Y$_{5}$BSe$_{4}$ (space group I4/m), point defect $\mathrm{V_{B}}^{0}$, pure-element reservoirs, 40-atom supercell | r²SCAN+SOC (remark: doubtful: it includes the strain energy of another functional's geometry) | formation energy: 1.7 eV
Ti$_{3}$Ir$_{3}$Si$_{2}$Ge (space group P$\bar{6}$) | PET-MAD-S 1.6 (machine-learned potential) | isotropic shear modulus μ (Hill approximation): 92.29 GPa | E$_{Hill}$: 236.8 GPa | highest Γ-point phonon frequency of the simulation cell: 397.3 1/cm | Poisson's ratio (Hill): 0.283 | longitudinal wave velocity of the polycrystalline aggregate: 5.330 km s⁻¹ | transverse elastic wave velocity in the polycrystal: 2.933 km s⁻¹
Sc$_{5}$Co$_{2}$Te (space group Fmmm), point defect $\mathrm{Te_{Co}}^{0}$, 32-site supercell | DFT (r2SCAN) | electronic DOS in a window of about ±0.4 eV centered on the Fermi energy: 0.830 states/eV per atom
LiScPdGe(1 1 0) surface (space group F$\bar{4}$3m), 4.4 Å slab | hybrid DFT (HSE06) | workfunction: 3.1 eV
cubic HgTe (space group F$\bar{4}$3m), point defect $\mathrm{Se_{Hg}}$, substituted fraction x = 1/16 | DFT (r2SCAN) | energy of substitution: 1.5 eV
Bi$_{2}$Sb$_{3}$GaTe$_{9}$ (space group Cm), ultrathin sheet, number of layers: 1 | PBEsol+D3 | theoretical minimum direct energy gap: 0.574 eV
Li$_{6}$Ce$_{2}$Bi$_{3}$As (space group Cm) | DFT (PBEsol) | magnetic moment per atom: 0.2 μ_B/atom
PdNiP (space group P4/nmm), (100) surface, 3.6 Å film | DFT (PBEsol) | electronic DOS in a window of about ±0.2 eV centered on the Fermi energy: 0.618 states/eV per atom